Simulation summary

Task: estimate the r2SCAN result for bismuth copper oxytelluride (P4/nmm, No. 129).
Answer: average atomic basin volume of bismuth from Bader analysis 20.0 Å³, average atomic basin volume of copper from Bader analysis 14.3 Å³, average atomic basin volume of oxygen from Bader analysis 12.8 Å³ and average atomic basin volume of tellurium from Bader analysis 31.1 Å³

Q: What does r2SCAN give for CaPt4In (F-43m)?
A: The average atomic basin volume of calcium from Bader analysis is 12.2 Å³, the average atomic basin volume of platinum from Bader analysis is 19.7 Å³ and the average atomic basin volume of indium from Bader analysis is 18.4 Å³.

Q: What does r2SCAN give for Ba2Ag5Al3 (Ibam)?
A: The average atomic basin volume of barium from Bader analysis is 26.7 Å³, the average atomic basin volume of silver from Bader analysis is 27.1 Å³ and the average atomic basin volume of aluminum from Bader analysis is 16.5 Å³.

Task: estimate the r2SCAN result for Na₃(CO₃)₂ (Pnnm, No. 58).
Answer: average atomic basin volume of sodium from Bader analysis 8.6 Å³, average atomic basin volume of carbon from Bader analysis 2.8 Å³ and average atomic basin volume of oxygen from Bader analysis 17.1 Å³

Q: What does r²SCAN+rVV10 give for La4As2PSe (P2/m)?
A: The average atomic basin volume of lanthanum from Bader analysis is 22.9 Å³, the average atomic basin volume of arsenic from Bader analysis is 35.0 Å³, the average atomic basin volume of phosphorus from Bader analysis is 33.7 Å³ and the average atomic basin volume of selenium from Bader analysis is 33.5 Å³.

Q: What does r2SCAN give for Zn6InGa12 (R-3m)?
A: The average atomic basin volume of zinc from Bader analysis is 15.5 Å³, the average atomic basin volume of indium from Bader analysis is 25.1 Å³ and the average atomic basin volume of gallium from Bader analysis is 18.6 Å³.

Task: estimate the r2SCAN result for Rb₂U₃O₈(IO₃)₄ (P-1, No. 2).
Answer: average atomic basin volume of rubidium from Bader analysis 25.7 Å³, average atomic basin volume of uranium from Bader analysis 14.5 Å³, average atomic basin volume of iodine from Bader analysis 17.6 Å³ and average atomic basin volume of oxygen from Bader analysis 16.1 Å³

Task: estimate the r2SCAN result for TaMo₃ (Imma, No. 74).
Answer: average atomic basin volume of tantalum from Bader analysis 15.2 Å³ and average atomic basin volume of molybdenum from Bader analysis 16.4 Å³

Q: What does r²SCAN+rVV10 give for TlAg₂RuBr₈ (P2/m, No. 10)?
A: The average atomic basin volume of thallium from Bader analysis is 21.0 Å³, the average atomic basin volume of silver from Bader analysis is 19.6 Å³, the average atomic basin volume of ruthenium from Bader analysis is 14.6 Å³ and the average atomic basin volume of bromine from Bader analysis is 31.7 Å³.

Task: estimate the r2SCAN result for CaLa₂NpN₄ (Fmm2, No. 42).
Answer: average atomic basin volume of calcium from Bader analysis 13.2 Å³, average atomic basin volume of lanthanum from Bader analysis 19.5 Å³, average atomic basin volume of neptunium from Bader analysis 18.6 Å³ and average atomic basin volume of nitrogen from Bader analysis 16.6 Å³

Q: What does r²SCAN+rVV10 give for C₅H₉N₂O₈Yb (C222₁, No. 20)?
A: The average atomic basin volume of nitrogen from Bader analysis is 17.3 Å³, the average atomic basin volume of hydrogen from Bader analysis is 4.5 Å³, the average atomic basin volume of ytterbium from Bader analysis is 11.8 Å³, the average atomic basin volume of carbon from Bader analysis is 6.4 Å³ and the average atomic basin volume of oxygen from Bader analysis is 15.1 Å³.

Q: What does r²SCAN+rVV10 give for BiPaS₄ (P2/m, No. 10)?
A: The average atomic basin volume of bismuth from Bader analysis is 22.4 Å³, the average atomic basin volume of protactinium from Bader analysis is 19.0 Å³ and the average atomic basin volume of sulfur from Bader analysis is 30.6 Å³.

Task: estimate the r2SCAN result for Ta₂Nb₉ (C2/m, No. 12).
Answer: average atomic basin volume of tantalum from Bader analysis 19.2 Å³ and average atomic basin volume of niobium from Bader analysis 17.8 Å³

Task: estimate the r2SCAN result for Sr₂MnCu₃Ge₄ (P-4m2, No. 115).
Answer: average atomic basin volume of strontium from Bader analysis 18.0 Å³, average atomic basin volume of manganese from Bader analysis 14.8 Å³, average atomic basin volume of copper from Bader analysis 16.3 Å³ and average atomic basin volume of germanium from Bader analysis 22.3 Å³

Task: estimate the r2SCAN result for cubic perovskite CsHgF3 (Pm-3m).
Answer: average atomic basin volume of cesium from Bader analysis 33.5 Å³, average atomic basin volume of mercury from Bader analysis 17.5 Å³ and average atomic basin volume of fluorine from Bader analysis 15.1 Å³

Task: estimate the r2SCAN result for Y2Rh2ZnAl (Ibam).
Answer: average atomic basin volume of yttrium from Bader analysis 16.2 Å³, average atomic basin volume of rhodium from Bader analysis 29.9 Å³, average atomic basin volume of zinc from Bader analysis 14.9 Å³ and average atomic basin volume of aluminum from Bader analysis 8.3 Å³

Task: estimate the r²SCAN+rVV10 result for AlSnSe₂ (I4/mcm, No. 140).
Answer: average atomic basin volume of aluminum from Bader analysis 6.4 Å³, average atomic basin volume of tin from Bader analysis 27.8 Å³ and average atomic basin volume of selenium from Bader analysis 35.0 Å³

Q: What does r2SCAN give for Ir₂In₂Ga (Immm, No. 71)?
A: The average atomic basin volume of iridium from Bader analysis is 21.4 Å³, the average atomic basin volume of indium from Bader analysis is 16.9 Å³ and the average atomic basin volume of gallium from Bader analysis is 12.8 Å³.

Q: What does r2SCAN give for K₄NaF₆ (R-3c, No. 167)?
A: The average atomic basin volume of potassium from Bader analysis is 19.0 Å³, the average atomic basin volume of sodium from Bader analysis is 7.5 Å³ and the average atomic basin volume of fluorine from Bader analysis is 16.8 Å³.

Task: estimate the r²SCAN+rVV10 result for NaCeCuTe₃ (Cmcm, No. 63).
Answer: average atomic basin volume of sodium from Bader analysis 10.7 Å³, average atomic basin volume of cerium from Bader analysis 20.7 Å³, average atomic basin volume of copper from Bader analysis 16.3 Å³ and average atomic basin volume of tellurium from Bader analysis 42.6 Å³

Task: estimate the r2SCAN result for Ba(O₂)₃ (C2/c, No. 15).
Answer: average atomic basin volume of barium from Bader analysis 24.6 Å³ and average atomic basin volume of oxygen from Bader analysis 14.8 Å³

Q: What does r2SCAN give for K2MoH7 (C2/c)?
A: The average atomic basin volume of potassium from Bader analysis is 19.4 Å³, the average atomic basin volume of molybdenum from Bader analysis is 12.8 Å³ and the average atomic basin volume of hydrogen from Bader analysis is 8.3 Å³.

Q: What does r2SCAN give for SrMg₆Cu₂ (P4/mmm, No. 123)?
A: The average atomic basin volume of strontium from Bader analysis is 20.6 Å³, the average atomic basin volume of magnesium from Bader analysis is 17.5 Å³ and the average atomic basin volume of copper from Bader analysis is 37.4 Å³.

Q: What does r2SCAN give for TmIrGe (Pnma, No. 62)?
A: The average atomic basin volume of thulium from Bader analysis is 14.4 Å³, the average atomic basin volume of iridium from Bader analysis is 23.2 Å³ and the average atomic basin volume of germanium from Bader analysis is 16.4 Å³.

Q: What does r2SCAN give for Na₃Mg₂RuO₆ (C2/m, No. 12)?
A: The average atomic basin volume of sodium from Bader analysis is 7.6 Å³, the average atomic basin volume of magnesium from Bader analysis is 4.6 Å³, the average atomic basin volume of ruthenium from Bader analysis is 10.0 Å³ and the average atomic basin volume of oxygen from Bader analysis is 14.3 Å³.

Task: estimate the r2SCAN result for Ag₄SeF₃ (I4/mmm, No. 139).
Answer: average atomic basin volume of silver from Bader analysis 17.8 Å³, average atomic basin volume of selenium from Bader analysis 21.8 Å³ and average atomic basin volume of fluorine from Bader analysis 12.1 Å³

Q: What does r2SCAN give for calcium orthogermanate (P2₁/c, No. 14)?
A: The average atomic basin volume of calcium from Bader analysis is 11.8 Å³, the average atomic basin volume of germanium from Bader analysis is 7.8 Å³ and the average atomic basin volume of oxygen from Bader analysis is 15.0 Å³.

Task: estimate the r2SCAN result for ordered Ba₀.₅Ca₀.₅PtSn₂ (Amm2, No. 38).
Answer: average atomic basin volume of barium from Bader analysis 26.2 Å³, average atomic basin volume of calcium from Bader analysis 15.9 Å³, average atomic basin volume of platinum from Bader analysis 27.0 Å³ and average atomic basin volume of tin from Bader analysis 27.0 Å³

Q: What does r2SCAN give for Rb2Sr(SeO4)2 (R-3m)?
A: The average atomic basin volume of rubidium from Bader analysis is 23.2 Å³, the average atomic basin volume of strontium from Bader analysis is 17.9 Å³, the average atomic basin volume of selenium from Bader analysis is 8.1 Å³ and the average atomic basin volume of oxygen from Bader analysis is 16.3 Å³.

Task: estimate the r2SCAN result for LaMg₂In (F-43m, No. 216).
Answer: average atomic basin volume of lanthanum from Bader analysis 27.6 Å³, average atomic basin volume of magnesium from Bader analysis 16.9 Å³ and average atomic basin volume of indium from Bader analysis 43.4 Å³

Q: What does r2SCAN give for SrY₅S₆ (C2/m, No. 12)?
A: The average atomic basin volume of strontium from Bader analysis is 17.0 Å³, the average atomic basin volume of yttrium from Bader analysis is 15.6 Å³ and the average atomic basin volume of sulfur from Bader analysis is 28.0 Å³.

Q: What does r2SCAN give for Ba5Sr2Au4 (C2/m)?
A: The average atomic basin volume of barium from Bader analysis is 36.5 Å³, the average atomic basin volume of strontium from Bader analysis is 26.2 Å³ and the average atomic basin volume of gold from Bader analysis is 50.4 Å³.